According to rev-vdW-DF2, the reaction CH2CHCHCH* → CHCHCHCH* + H* on Ru(0001) (remark: not checked against measurements) has a reaction energy E_rxn, non-interacting separate adsorbates of -0.45 eV.
At the HSE06-D3(BJ)//r2SCAN+rVV10 level, the reaction [C5H13O2Si]* + Mo(cht)(CO)3 → [C5H13O2Si]Mo(cht)(CO)2* + CO (Mo(cht)(CO)3 = tricarbonyl(cycloheptatriene)molybdenum) at a full inhibitor layer of trimethoxy(propyl)silane (bound by Si(nPr)(OMe)3 + H* → SiC5H13O2* + CH4O; 2.8 per nm²) on amorphous SiO2 with 4.1 OH per 100 Å² of surface (1.45 nm² periodic slab model) (remark: not checked against measurements; one patch of a glass that a learned potential made; the slab has a lower form) shows a reaction energy with the products still adsorbed, referenced to the separated reactants of 1.16 eV and a ΔEr for non-interacting reactants going to non-interacting products of 1.29 eV.
At the rev-vdW-DF2 level, the surface reaction Ti(CH3)2Cl2_ads + H_ads → Ti(CH3)Cl2_ads + CH4_ads on Al-terminated Al3Ti(110) (remark: this method puts whole depositions too far uphill) shows a reaction energy E_rxn, non-interacting separate adsorbates of -0.17 eV.
According to RPBE//rev-vdW-DF2, the reaction CO2* → CO* + O* on Pt(111) (remark: not checked against measurements) has a reaction energy E_rxn, non-interacting separate adsorbates of 0.72 eV.
According to r2SCAN+rVV10, the etch step *MoI + *I → MoI2(g) (the Mo is an adatom, and takes I from the terrace) on Mo(110) with 0.9 I per nm² on its terrace (1.12 nm² cell) (remark: not checked against measurements) has a reaction energy to the adsorbed products, before desorption of 0.13 eV.
According to RPBE//rev-vdW-DF2, the reaction N2H4* + O* → NH2NH* + OH* on W(110) (remark: not checked against measurements) has a reaction energy E_rxn, non-interacting separate adsorbates of 0.07 eV.
According to RPBE//rev-vdW-DF2, the reaction CCHCHCHCCHCHC* → CHCHCHC* + CCHCHC* on Rh(111) precovered with 4.0 N per nm² (1.01 nm² cell) (remark: not checked against measurements; the layer rearranges into a higher form than its reference, and a lower one may exist) has a reaction energy E_rxn, non-interacting separate adsorbates of 0.30 eV.
At the RPBE//rev-vdW-DF2 level, the surface reaction Si(CH3)(OC(CH3)(CHC(CH3)(O)))(ads) → SiOC(CH3)(CHC(CH3)(O))(ads) + CH3(ads) on Ni(111) (remark: not checked against measurements) shows a reaction energy E_rxn, non-interacting separate adsorbates of 0.85 eV.
At the optB88-vdW//r2SCAN+rVV10 level, the reaction O-[C6H11]* + MoCl5 → O-MoCl4* + [C6H11]Cl at a full inhibitor layer of 3-hexyne (bound by hexyne + H* → C6H11*; 2.7 per nm²), less one molecule per cell, on a-MoO3 surface (4.1 OH nm⁻²) representing the native oxide of molybdenum (1.46 nm² periodic slab model) (remark: not checked against measurements; one patch of a glass that a learned potential made) shows a ΔEr for non-interacting reactants going to non-interacting products of 0.36 eV.
At the r2SCAN+rVV10 level, the reaction O-H* + HfCp2Cl2 → O-Hf(C5H5)Cl2* + CpH (with further changes of bonds; HfCp2Cl2 = dichlorobis(cyclopentadienyl)hafnium) on amorphous TiO2 with 4.1 OH per 100 Å² of surface (1.46 nm² periodic slab model) (remark: not checked against measurements; one patch of a glass that a learned potential made) shows a reaction energy with the products still adsorbed, referenced to the separated reactants of -1.02 eV.
According to RPBE//rev-vdW-DF2, WOI* → WI* + O* on the Si-terminated tetragonal WSi2(112) surface (remark: this method puts whole depositions too far uphill; the surface itself rearranges) has a reaction energy E_rxn, non-interacting separate adsorbates of 0.06 eV.
According to optB88-vdW//rev-vdW-DF2, the TiNF2(a) → TiF2(a) + N(a) step on the TiN(100) slab with a terminating layer of N and Ti atoms (remark: this method puts whole depositions too far uphill) has a reaction energy E_rxn, non-interacting separate adsorbates of 2.60 eV.
At the RPBE//rev-vdW-DF2 level, the reaction TiCpCl3* → Ti(cyclo[CCHCHCHCH])Cl3* + H* on Al-terminated γ-TiAl(110) (remark: this method puts whole depositions too far uphill; may include the slab's own magnetism) shows a reaction energy E_rxn, non-interacting separate adsorbates of 0.01 eV.
According to r2SCAN+rVV10, the reaction ethanedithiol → C2H5S2* + H* (by S-H scission; ethanedithiol = 1,2-ethanedithiol) on clean (111) facet of Cu (0.88 nm² periodic slab model) (remark: not checked against measurements) has a ΔEr for forming the adsorbed products from the non-interacting reactants, with the surface annealed of -2.18 eV.
According to rev-vdW-DF2//r2SCAN+rVV10, the reaction MoO2Cl2 → MoOCl2* + O* on clean CoSi2(111) whose top three atomic planes are Si, Co and Si, in that order (1.10 nm² periodic slab model) (remark: not checked against measurements; other bonds change too) has a reaction energy with the products still adsorbed, referenced to the separated reactants of -2.23 eV.
According to r2SCAN+rVV10, the etch step *SnF + *O + HF(g) + HF(g) → *SnF-F + *O-H + HF(g) (HF splitting its H-F bond over SnF and O, with a second HF as the proton's relay) on fluorinated rutile SnO2(110), with 4.7 terminal F and 4.7 bridging F per nm² (lateral cell size: 1.29 nm²) (remark: not checked against measurements; other bonds change too; sensitive to the slab's thickness; the product isn't quite the equation's) has a ΣE(isolated products) − ΣE(isolated reactants) of 0.95 eV, a reaction energy before product desorption (relative to isolated reactants) of 0.26 eV and a desorption energy E_des of the volatile product of 0.69 eV.
At the rev-vdW-DF2//r2SCAN+rVV10 level, the reaction SiH3Cl(g) → SiH2Cl* + H* (dissociative adsorption) at neighbouring atoms of two dimers in one row (bare Ge and bare Ge) on clean Si(001)-2x1 (2.36 nm² simulation cell) (remark: not checked against measurements; a state with two lone dangling bonds may have a lower, spin-polarized form) shows an E(product) − E(separated reactants) of -1.06 eV.
At the ωB97M-V//r2SCAN+rVV10 level, the reaction N-H* + N-SiH(NMe2)2* → (N)2SiH(NMe2)* + HNMe2 (later ligand exchange; following N-H* + SiH(NMe2)3 → N-SiH(NMe2)2* + HNMe2; the grafted Si is bonded to one NH of the surface) on β-Si3N4(0001), surface coverage 6.0 NH2 nm⁻² and 6.0 NH nm⁻² (1.50 nm² simulation cell) (remark: not checked against measurements) shows a ΔE_rxn (separated products, best site found) of 0.86 eV.
At the RPBE//rev-vdW-DF2 level, the elementary step cyclo[CH(SiH2)CHCHCHCH]_ads → cyclo[CH(SiH)CHCHCHCH]_ads + H_ads at the Si-terminated NiSi2(111) surface (remark: not checked against measurements) shows a reaction energy E_rxn, non-interacting separate adsorbates of -0.03 eV.
At the rev-vdW-DF2 level, the reaction Ir(EtCp)(chd)* + O* → Ir(cyclo[C(CHCH3)CHCHCHCH])(chd)* + OH* on Ir(211) (chd: 1,3-cyclohexadiene) (remark: this method puts whole depositions too far uphill) shows a reaction energy E_rxn, non-interacting separate adsorbates of -0.88 eV.
According to optB88-vdW//rev-vdW-DF2, C2H5* dissociation to C2H4* + H* over ε-TaN(10-11) with N termination (remark: not checked against measurements) has a reaction energy E_rxn, non-interacting separate adsorbates of -0.80 eV.
According to RPBE//r2SCAN+rVV10, the etch step *AuCl + *Cl → AuCl2(g) (the Au is an adatom, and takes Cl from the terrace) on Au(111) with its terrace covered by 0.9 Cl per nm² (in-plane supercell area: 1.16 nm2) (remark: not checked against measurements) has a reaction energy to the adsorbed products, before desorption of -0.74 eV.
According to optB88-vdW//rev-vdW-DF2, the elementary step AlHCl* → AlCl* + H* at the Al/Rh-terminated (110) surface of RhAl (remark: this method puts whole depositions too far uphill; a bond is so stretched that an adsorbate may be little more than its pieces) has a reaction energy E_rxn, non-interacting separate adsorbates of -0.13 eV.
At the optB88-vdW//rev-vdW-DF2 level, the reaction NH* → H* + N* on Al/Ir-terminated IrAl(110) (remark: not checked against measurements) shows a reaction energy E_rxn, non-interacting separate adsorbates of 0.41 eV.
According to r2SCAN+rVV10//rev-vdW-DF2, the reaction MoO2Br* → MoOBr* + O* on Si-terminated tetragonal MoSi2(112) (remark: this method puts whole depositions too far uphill; the surface itself rearranges) has a reaction energy E_rxn, non-interacting separate adsorbates of -0.12 eV.
According to r2SCAN+rVV10//rev-vdW-DF2, the decomposition of N(CH3)2* to CH3NCH2* and H* on the Sc/Si-terminated (010) surface of ScSi indexed with c < a < b (remark: not checked against measurements; the program warned about an electronic state) has a reaction energy E_rxn, non-interacting separate adsorbates of 0.28 eV.
At the rev-vdW-DF2 level, the CH3NH* → CH3* + NH* step on ruthenium/silicon-terminated CsCl-type RuSi(110) (remark: not checked against measurements) shows a reaction energy E_rxn, non-interacting separate adsorbates of -0.03 eV.
According to RPBE//rev-vdW-DF2, surface decomposition of CH3CC* to CH2CC* + H* on the Al termination of Al3Ta(110) (remark: not checked against measurements) has a reaction energy E_rxn, non-interacting separate adsorbates of 0.75 eV.
At the r2SCAN+rVV10//rev-vdW-DF2 level, the reaction (Cp)* → cyclo[CCHCHCHCH]* + H* on Ni/Si-terminated NiSi(111) precovered with 13.0 Si per nm² (periodic surface cell of 1.16 square nanometres) (remark: not checked against measurements) shows a reaction energy E_rxn, non-interacting separate adsorbates of 0.01 eV.
According to r2SCAN on r2SCAN+rVV10 geometries, the reaction Hf-O + NH3 → Hf-NH2 + H-O of one molecule with one Hf-O bond in HfO2 (amorphous) (for cleavage of one 1.92 Å bond chosen for its low transition- and final-state energies, with attack on Hf bound to 7 O and the leaving O bridging 2 Hf at 113°) (remark: the same calculation in r2SCAN+rVV10 missed its lab check on reaction energies; a learned potential made the glass; other bonds change too; the search is unsure in glasses with a metal; the attacked bond doesn't fully break) has a ΔrE relative to the infinitely separated molecule and glass, negative if exoergic of -0.10 eV.
At the RPBE//rev-vdW-DF2 level, SiClN(CH3)2 dissociation into N(CH3)2 and SiCl on the Si-terminated (011) surface of MnP-type RhSi (lattice axes b < a < c) (remark: not checked against measurements) shows a reaction energy E_rxn, non-interacting separate adsorbates of 0.19 eV.
At the rev-vdW-DF2 on r2SCAN+rVV10 geometries level, the reaction Si-H + H2 → Si-H + H2 of one molecule with one Si-H bond in a-Si:H supercell of composition H12Si108 (hydrogen atomic fraction 10%) (search over bonds of this kind, lowest result) (remark: the same calculation in r2SCAN+rVV10 missed its lab check on reaction energies; a learned potential made the glass; some cells of the glass have a lower form; an exchange, so it measures only a rearrangement of the glass) shows a reaction energy E_rxn (w.r.t. the isolated molecule and bare glass, by-product outgassed, negative if downhill) of 0.00 eV.